Task: estimate the r²SCAN+rVV10 result for In4SbAs3 (space group P-43m).
Answer: volume 29.7 Å^3/atom

Q: What does DFT-PBE give for V2GdB6 (space group P6/mmm, hexagonal)?
A: The volume is 9.1 Å^3/atom.

Task: estimate the DFT-r2SCAN result for HgRbI3 (space group R-3, rhombohedral).
Answer: volume 50.6 Å^3/atom

Q: What does r²SCAN+rVV10 give for AgLiTe (space group F-43m, cubic)?
A: The volume is 23.5 Å^3/atom.

Task: estimate the DFT-PBE result for CuLuO2 (space group P63/mmc, hexagonal).
Answer: volume 14.9 Å^3/atom

Q: What does DFT-r2SCAN give for RhNaAs (space group P21/c, monoclinic)?
A: The volume is 18.6 Å^3/atom.

Task: estimate the r²SCAN+rVV10 result for rock-salt NpP.
Answer: volume 23.5 Å^3/atom

Task: estimate the DFT-r2SCAN result for Pt7LaBa (space group R-3m, rhombohedral).
Answer: volume 19.6 Å^3/atom

Task: estimate the DFT-r2SCAN result for Al2TiSi (space group I-4m2, tetragonal).
Answer: volume 14.6 Å^3/atom

Task: estimate the DFT-PBE result for NiMg2KH8 (space group P-3m1, trigonal).
Answer: volume 11.3 Å^3/atom

Task: estimate the r²SCAN+D4 result for NbTeSe (space group C2/m, monoclinic).
Answer: volume 24.6 Å^3/atom

Q: What does DFT-r2SCAN give for NbUKO6 (space group Pbcm, orthorhombic)?
A: The volume is 20.9 Å^3/atom.